| Formula | Case | Method | Remark | ⁷¹Ga C_Q [MHz] |
|---|---|---|---|---|
| a-InGaZnO4 (low density, 5.24 g/cc) | Ga atom (bonded to 4 O; 2.79 Å from the defect) at interstitial H (charge +1; as a hydroxyl; nearest metals Ga at 2.3 Å, Zn at 2.5 Å, In at 2.6 Å, Ga at 2.8 Å and Zn at 3.4 Å) | HSE06 on r2SCAN geometries | such values missed their lab check; a learned potential made the glass; includes a lasting rearrangement of the glass | -14.4 |